DFT results

Task: estimate the PBEsol+D3(BJ)-ATM result for ScInLa2Se6 in Pm, monoclinic (remark: doubtful: it includes the strain energy of another functional's geometry).
Answer: E_form -1.43 eV/atom

Q: What does BEEF-vdW give for Sc6SnGeN in F-43m, cubic?
A: The E_form is -0.77 eV/atom.

Task: estimate the optB88-vdW result for Ge2BiSb3Te8 in Pm, monoclinic (remark: doubtful: it includes the strain energy of another functional's geometry).
Answer: E_form -0.12 eV/atom

Q: What does PBEsol give for Y6As5Bi in C2/m, monoclinic?
A: The E_form is -1.46 eV/atom.

Q: What does PET-MAD-S 1.6 (machine-learned potential) give for Ag3Cu2 in P4mm, tetragonal?
A: The E_form is 0.06 eV/atom.

Q: What does MACE-MPA-0 (machine-learned potential) give for KRb4AuO2Te in P4/mmm?
A: The E_form is -1.09 eV/atom.

Task: estimate the LDA result for Ti2CoPd in P4/mmm (remark: doubtful: it includes the strain energy of another functional's geometry).
Answer: E_form -0.47 eV/atom

Task: estimate the PBEsol result for SrRh2Bi2 in P2_1/m, monoclinic.
Answer: E_form -0.41 eV/atom